* VSnPtSe6 [Cm, #8], non-spin-polarized: DFT-LDA D(E) averaged from about 0.4 eV below to about 0.4 eV above EF 0.608 states/eV per atom
* MnNi5Ga6 [Immm, #71]: DFT (PBEsol) (remark: not the ground state) D(E) averaged from about 0.4 eV below to about 0.4 eV above EF 0.553 states/eV per atom, spin polarisation near the Fermi level -3.25 %, maximum site-projected spin moment 1.780 μB
* TiZr6Bi [P3, #143]: HSE06 hybrid DFT D(E) averaged from about 0.4 eV below to about 0.4 eV above EF 1.073 states/eV per atom
* Hf5TiRh8In2 [P2/m, #10], ε_biax = -2.4% in the (100) plane: HSE06 hybrid DFT D(E) averaged from about 0.4 eV below to about 0.4 eV above EF 0.467 states/eV per atom
* Cu2Cr3TaS8 [R-3m, #166], 120° spin configuration: DFT-LDA D(E) averaged from about 0.4 eV below to about 0.4 eV above EF 0.375 states/eV per atom, maximum site-projected spin moment 2.316 μB, total energy with respect to the solution started from parallel spins 8.452 meV per Cr atom
* Mn2RuGa3 [P4/mmm, #123]: DFT-LDA D(E) averaged from about 0.4 eV below to about 0.4 eV above EF 0.796 states/eV per atom, maximum site-projected spin moment 2.643 μB
* CrV2CN2 [Fmmm, #69]: HSE06 hybrid DFT D(E) averaged from about 0.4 eV below to about 0.4 eV above EF 0.205 states/eV per atom, spin polarisation near the Fermi level 11.03 %, maximum site-projected spin moment 2.077 μB
* InBi2Te4 [R-3m, #166], R-3m atomic arrangement with 20% mixed pairs: v2-sregTM D(E) averaged from about 0.4 eV below to about 0.4 eV above EF 0.316 states/eV per atom
* In8Pb2AsP3 [Pm, #6]: DFT-LDA D(E) averaged from about 0.4 eV below to about 0.4 eV above EF 0.315 states/eV per atom
* MoRuSi [Pnma, #62]: r2SCAN meta-GGA D(E) averaged from about 0.4 eV below to about 0.4 eV above EF 0.729 states/eV per atom
* Ta3ReS8 [P-6m2], +4.5% biaxial strain in the (0001) plane, other dimensions held: DFT-LDA D(E) averaged from about 0.4 eV below to about 0.4 eV above EF 0.638 states/eV per atom
* niobium diselenide (NbSe2) [P63/mmc, #194], -1.5% uniaxial deformation along [1-100]: MVS D(E) averaged from about 0.4 eV below to about 0.4 eV above EF 0.588 states/eV per atom
* Ba5Ga5Sn [P-6m2, #187]: SCAN D(E) averaged from about 0.4 eV below to about 0.4 eV above EF 0.377 states/eV per atom
* Cd3Zn3SeTe5 [P2/m, #10], under an applied pressure of 6 GPa: HSE06 hybrid DFT D(E) averaged from about 0.4 eV below to about 0.4 eV above EF 0.240 states/eV per atom
* Ni3GaVSe8 [R3m, #160], at the lattice parameters of Mn3GaVSe8: DFT (PBEsol) D(E) averaged from about 0.4 eV below to about 0.4 eV above EF 0.536 states/eV per atom
* CaTa7O9 [P4/mmm], on the lattice of BaTa7O9: rSCAN D(E) averaged from about 0.4 eV below to about 0.4 eV above EF 0.202 states/eV per atom